Simulation summary

cubic ReO3 (space group Pm-3m), H substituting for O, 1 in 24 by HSEsol → DOS within ~0.4 eV of EF 0.193 states/eV per atom
trigonal TiSn3S8 (space group #156) by MS0 → calculated largest eigenvalue gap in the neighborhood of the Fermi level 0.994 eV, calculated ε(lowest unoccupied) − ε(highest occupied) 0.994 eV
monoclinic ordered In0.5GaAl0.5O3(001) slab (space group #15), 5.2-Å-thick slab by DFT-r2SCAN → calculated Eg (direct) 2.327 eV
monoclinic Co2Pt4Ni3 (space group #12) by EAM (force field) (remark: without LO-TO splitting) → highest Γ-point phonon frequency 260 cm⁻¹
Ba2PtCuSb2 (space group P-6m2) by DFT-PBEsol (remark: doubtful) → DOS within ~0.4 eV of EF 0.394 states/eV per atom
trigonal Mg3Sc3CuGe2 (space group #157) by HSE12 → DOS within ~0.4 eV of EF 0.257 states/eV per atom
hexagonal MnCo6P4 (space group #187) by DFT-PBEsol → cell parameter a 6.452 Å, unit-cell parameter c 3.285 Å
tetragonal Co2PtAl3(110) slab (space group #123), 7.9-Å-thick slab by DFT-r2SCAN → ⟨dNN⟩ 2.476 Å, z_max − z_min of the slab's atomic positions 6.242 Å, smallest interatomic separation 2.404 Å